Simulation summary

1. fluorinated bixbyite In2O3(111), with 10.1 F per nm²: HSE06//r²SCAN+rVV10 (remark: one of several forms of this termination; a thin slab's edges, which may be those of its other face) conduction band minimum relative to the vacuum level -5.89 eV
2. InGaZnO4 (R3m) with [Ge_Ga] = 7.7×10²⁰ cm⁻³ (6.25% of all Ga sites), crystal with separate Ga and Zn layers, neutral dopants in a periodic supercell, undoped r2SCAN lattice parameters, without SOC: TASK on r²SCAN geometries (remark: the same calculation in HSE06 missed its lab check) rise of the absorption edge (undoped host with as many electrons in rigid bands) 0.922 eV, optical effective mass (undoped host with as many electrons in rigid bands) 0.402 m_e, unscreened plasma energy (undoped host with as many electrons in rigid bands) 1.62 eV
3. cobalt monosilicide (P213), freestanding (100) thin film (t = 1.1 nm), thickness: 20 atomic layers, both terminations: Co/Si, cut 0.87 Å above the next Co/Si layer, top-face adsorbate: O (ordered, 5.2 atoms/nm²), T: 300 K, current: in-plane <100> axis of higher conductance: r²SCAN (remark: not checked against measurements; magnetic here, unlike the bulk, perhaps spuriously) ballistic conductance per width 2.90 G₀/nm, ballistic conductance per cross-sectional area 0.205 ×10¹⁵ S/m², ratio to the bulk's ballistic conductance per area 3.13, ratio to the bulk's conductivity (at the same constant relaxation time) 3.60, share of the ballistic conductance in the majority spin channel 58 %
4. clean GaAs(110), reaction SiMe3(NMe2) → SiMe3* + NMe2* (dissociative adsorption), 1.35 nm² surface cell: r²SCAN+rVV10 Si-As distance at the transition state (a bond that the reaction forms) 2.66 Å, N-Ga distance at the transition state (a bond that the reaction forms) 2.03 Å, Si-N distance at the transition state (a bond that the reaction breaks) 2.20 Å, lower bound on the transition state's imaginary frequency 85 cm-1
5. initially bare Pt(111), after adsorbing 11.2 Br per nm², 0.80 nm² cell: r²SCAN+rVV10 (remark: a rebuilt layer, which a real surface needn't reach; from a provisional projection; r2SCAN+rVV10's magnetism here may be an artefact) mean ICOHP of the intact back bonds to Pt before the modification (surface Pt bonded to 1 Br of the added atoms) -1.08 eV, mean ICOHP of the intact back bonds to Pt after the modification (surface Pt bonded to 1 Br of the added atoms) -1.05 eV
6. 4H-SiC (P63mc), S on C's site, 4H polytype, hexagonal (h) C site, charge +2, no free-carrier scattering, 1e20 defects/cm³, 300 K, relaxation-time approximation: HSE06 (partly with r²SCAN force constants) + T-matrix and Boltzmann transport (remark: the same calculation in r2SCAN missed its lab check on dopants that give free carriers; the defect's scattering is probably a little low) phonon frequency (below which 50% of the heat is carried) 3.8 THz, phonon mean free path (below which 50% of the heat is carried) 1100 nm
7. the Σ11 (332)[1-10] symmetric tilt grain boundary in bcc Ta: GGA-PBEsol (remark: the same calculation in r2SCAN missed its lab check) grain boundary energy 1.274 J/m²
8. single Al atom inserted into an amorphous SiCN:H network with 21 at.% H, εF = Eg/2, referenced to the VBM: HSE06 on r²SCAN geometries (remark: not checked against measurements; the glass is a bond-switching model; no lower charge was tried; the guest binds to a flaw of the glass in some cells; an electronic state is unsure) most stable charge state 0.00 e